* L12 Au3Cu: PBEsol with spin–orbit coupling Drude plasma energy 6.4 eV, square root of the mean-square Fermi velocity 0.88 ×10⁶ m/s, total DOS at the Fermi level (both spins) 0.32 per eV per atom, Eliashberg coupling constant λ 0.21, transport electron-phonon coupling constant 0.22, λ_tr-weighted median phonon energy 10 meV
* Zn2Sr [Imma]: r2SCAN plasma energy ħω_p along a 4.0 eV, plasma frequency along the b axis 3.4 eV, ω_p (E ∥ c) 3.8 eV
* TiNiIr [P63/mmc]: r2SCAN Drude plasma energy 4.2 eV, square root of the mean-square Fermi velocity 0.36 ×10⁶ m/s, total DOS at the Fermi level (both spins) 0.68 per eV per atom, Eliashberg coupling constant λ 0.40, transport electron-phonon coupling constant 0.41, λ_tr-weighted median phonon energy 19 meV
* Sr2PdAuAs2 [P-6m2]: r2SCAN Drude plasma energy 3.6 eV, square root of the mean-square Fermi velocity 0.79 ×10⁶ m/s, total DOS at the Fermi level (both spins) 0.19 per eV per atom, Eliashberg coupling constant λ 0.24, transport electron-phonon coupling constant 0.22, λ_tr-weighted median phonon energy 12 meV
* B2 YZn [Pm-3m]: r2SCAN Drude plasma energy 4.5 eV, square root of the mean-square Fermi velocity 0.44 ×10⁶ m/s, ħω_ln 13 meV, λ-weighted rms phonon frequency √⟨ω²⟩ 14 meV, Eliashberg function moment 2∫ω α²F(ω) dω 110 meV², λ-weighted median phonon energy 14 meV
* NiBaGe [Pnma]: r2SCAN plasma energy ħω_p along a 1.3 eV, plasma frequency along the b axis 2.3 eV, ω_p (E ∥ c) 1.8 eV
* BaSi6 [Cmcm]: r2SCAN plasma energy ħω_p along a 6.7 eV, plasma frequency along the b axis 2.6 eV, ω_p (E ∥ c) 2.3 eV
* NiMo3B3 [Cmcm]: r2SCAN Drude plasma energy 3.9 eV, square root of the mean-square Fermi velocity 0.41 ×10⁶ m/s, total DOS at the Fermi level (both spins) 0.36 per eV per atom, Eliashberg coupling constant λ 0.35, transport electron-phonon coupling constant 0.36, λ_tr-weighted median phonon energy 27 meV
* PtSi2 [Pnnm]: PBEsol with spin–orbit coupling Drude plasma energy 3.9 eV, square root of the mean-square Fermi velocity 0.51 ×10⁶ m/s, total DOS at the Fermi level (both spins) 0.35 per eV per atom, Eliashberg coupling constant λ 0.38, transport electron-phonon coupling constant 0.38, λ_tr-weighted median phonon energy 19 meV
* In2Yb [P6_3/mmc]: r2SCAN Drude plasma energy 2.4 eV, square root of the mean-square Fermi velocity 0.46 ×10⁶ m/s, ħω_ln 9.8 meV, λ-weighted rms phonon frequency √⟨ω²⟩ 12 meV, Eliashberg function moment 2∫ω α²F(ω) dω 13 meV², λ-weighted median phonon energy 10 meV
* SrMg2Au [Cmcm]: PBEsol with spin–orbit coupling Drude plasma energy 3.7 eV, square root of the mean-square Fermi velocity 0.48 ×10⁶ m/s, ħω_ln 12 meV, λ-weighted rms phonon frequency √⟨ω²⟩ 16 meV, Eliashberg function moment 2∫ω α²F(ω) dω 79 meV², λ-weighted median phonon energy 13 meV
* InTi2N MAX phase: r2SCAN Drude plasma energy 3.4 eV, square root of the mean-square Fermi velocity 0.34 ×10⁶ m/s, total DOS at the Fermi level (both spins) 0.54 per eV per atom, Eliashberg coupling constant λ 0.44, transport electron-phonon coupling constant 0.38, λ_tr-weighted median phonon energy 30 meV
* PdNbSi [Pnma]: r2SCAN Drude plasma energy 2.8 eV, square root of the mean-square Fermi velocity 0.29 ×10⁶ m/s, ħω_ln 18 meV, λ-weighted rms phonon frequency √⟨ω²⟩ 21 meV, Eliashberg function moment 2∫ω α²F(ω) dω 250 meV², λ-weighted median phonon energy 17 meV
* Ni2SbTe2 [P6_3/mmc]: PBEsol with spin–orbit coupling Drude plasma energy 3.9 eV, square root of the mean-square Fermi velocity 0.51 ×10⁶ m/s, ħω_ln 12 meV, λ-weighted rms phonon frequency √⟨ω²⟩ 16 meV, Eliashberg function moment 2∫ω α²F(ω) dω 65 meV², λ-weighted median phonon energy 12 meV
* In3Pd2Ba [Cmcm]: r2SCAN Drude plasma energy 3.6 eV, square root of the mean-square Fermi velocity 0.47 ×10⁶ m/s, total DOS at the Fermi level (both spins) 0.54 per eV per atom, Eliashberg coupling constant λ 0.51, transport electron-phonon coupling constant 0.50, λ_tr-weighted median phonon energy 9.2 meV
* Sn3PdRh2Y3 [P-62m]: r2SCAN Drude plasma energy 3.5 eV, square root of the mean-square Fermi velocity 0.51 ×10⁶ m/s, total DOS at the Fermi level (both spins) 0.39 per eV per atom, Eliashberg coupling constant λ 0.31, transport electron-phonon coupling constant 0.39, λ_tr-weighted median phonon energy 12 meV
* NiAs-type AlP [P6_3/mmc]: r2SCAN plasma energy ħω_p along a 2.7 eV, ω_p (E ∥ c) 3.7 eV
* ScNbB4 [Immm]: r2SCAN Drude plasma energy 4.2 eV, square root of the mean-square Fermi velocity 0.71 ×10⁶ m/s, ħω_ln 44 meV, λ-weighted rms phonon frequency √⟨ω²⟩ 57 meV, Eliashberg function moment 2∫ω α²F(ω) dω 550 meV², λ-weighted median phonon energy 39 meV
* PdHf2Sb3 [P-4m2]: PBEsol with spin–orbit coupling Drude plasma energy 3.7 eV, square root of the mean-square Fermi velocity 0.49 ×10⁶ m/s, total DOS at the Fermi level (both spins) 0.47 per eV per atom, Eliashberg coupling constant λ 0.53, transport electron-phonon coupling constant 0.52, λ_tr-weighted median phonon energy 11 meV
* TaTiC2 [R-3m]: r2SCAN Drude plasma energy 6.4 eV, square root of the mean-square Fermi velocity 0.76 ×10⁶ m/s, ħω_ln 34 meV, λ-weighted rms phonon frequency √⟨ω²⟩ 48 meV, Eliashberg function moment 2∫ω α²F(ω) dω 1200 meV², λ-weighted median phonon energy 34 meV
* LaIrSi [P213]: r2SCAN Drude plasma energy 2.5 eV, square root of the mean-square Fermi velocity 0.43 ×10⁶ m/s, total DOS at the Fermi level (both spins) 0.29 per eV per atom, Eliashberg coupling constant λ 0.33, transport electron-phonon coupling constant 0.32, λ_tr-weighted median phonon energy 9.9 meV
* ordered TiGa0.75Al0.25 [Pmmm]: r2SCAN Drude plasma energy 4.9 eV, square root of the mean-square Fermi velocity 0.47 ×10⁶ m/s, ħω_ln 21 meV, λ-weighted rms phonon frequency √⟨ω²⟩ 25 meV, Eliashberg function moment 2∫ω α²F(ω) dω 210 meV², λ-weighted median phonon energy 23 meV
* o-MAX AlMo2TiC2: r2SCAN plasma energy ħω_p along a 3.7 eV, ω_p (E ∥ c) 2.4 eV
* RuSrB [P4/nmm]: r2SCAN Drude plasma energy 3.5 eV, square root of the mean-square Fermi velocity 0.45 ×10⁶ m/s, total DOS at the Fermi level (both spins) 0.56 per eV per atom, Eliashberg coupling constant λ 0.34, transport electron-phonon coupling constant 0.28, λ_tr-weighted median phonon energy 18 meV
* CaSn [Cmcm]: PBEsol with spin–orbit coupling plasma energy ħω_p along a 3.2 eV, plasma frequency along the b axis 2.5 eV, ω_p (E ∥ c) 3.5 eV
* Zr2Sb [I4/mmm]: r2SCAN plasma energy ħω_p along a 4.1 eV, ω_p (E ∥ c) 2.5 eV
* Al2Ga2La [I4/mmm]: r2SCAN Drude plasma energy 5.3 eV, square root of the mean-square Fermi velocity 0.71 ×10⁶ m/s, total DOS at the Fermi level (both spins) 0.43 per eV per atom, Eliashberg coupling constant λ 0.50, transport electron-phonon coupling constant 0.50, λ_tr-weighted median phonon energy 13 meV
* Ga12PtTb4 [Im-3m]: r2SCAN Drude plasma energy 3.5 eV, square root of the mean-square Fermi velocity 0.67 ×10⁶ m/s, total DOS at the Fermi level (both spins) 0.20 per eV per atom, Eliashberg coupling constant λ 0.29, transport electron-phonon coupling constant 0.29, λ_tr-weighted median phonon energy 14 meV
* GaAu2Mg [P6_3/mmc]: r2SCAN Drude plasma energy 6.5 eV, square root of the mean-square Fermi velocity 1.19 ×10⁶ m/s, total DOS at the Fermi level (both spins) 0.21 per eV per atom, Eliashberg coupling constant λ 0.32, transport electron-phonon coupling constant 0.33, λ_tr-weighted median phonon energy 8.6 meV
* Zn4Ag8Ca [I4/mmm]: r2SCAN Drude plasma energy 6.7 eV, square root of the mean-square Fermi velocity 0.97 ×10⁶ m/s, ħω_ln 11 meV, λ-weighted rms phonon frequency √⟨ω²⟩ 13 meV, Eliashberg function moment 2∫ω α²F(ω) dω 57 meV², λ-weighted median phonon energy 12 meV
* Ti2Ta2In [I4/mmm]: r2SCAN plasma energy ħω_p along a 5.3 eV, ω_p (E ∥ c) 1.9 eV
* B2 HgCa: r2SCAN Drude plasma energy 6.7 eV, square root of the mean-square Fermi velocity 0.92 ×10⁶ m/s, total DOS at the Fermi level (both spins) 0.53 per eV per atom, Eliashberg coupling constant λ 0.38, transport electron-phonon coupling constant 0.42, λ_tr-weighted median phonon energy 6.0 meV